{"formula": "V_Zn in the near-interface region of an amorphous Al₂O₃/amorphous InGaZn₄O₇ heterostructure", "case": "2.4 Å into the a-InGaZn₄O₇ from interface 1", "xc": "HISS", "remark": "one site in one model; shallow levels aren't counted; includes a wider rearrangement of the stack", "most stable defect charge state with the Fermi energy at the amorphous InGaZn₄O₇ valence-band edge [e]": 0.00, "equilibrium defect charge in the n-type limit, E_F = E_C of amorphous InGaZn₄O₇ [e]": -2}
{"formula": "interstitial O near the interface of amorphous HfO2 on amorphous InGaZn4O7", "case": "4.3 Å into the amorphous HfO2 from interface 1, bonded to 2 Hf + 1 O at charge +2, bonded to 3 Hf at charge -2", "xc": "TASK", "remark": "one site in one model; shallow levels aren't counted", "most stable defect charge state with the Fermi energy at the amorphous InGaZn₄O₇ valence-band edge [e]": 1, "equilibrium defect charge in the n-type limit, E_F = E_C of amorphous InGaZn₄O₇ [e]": -2}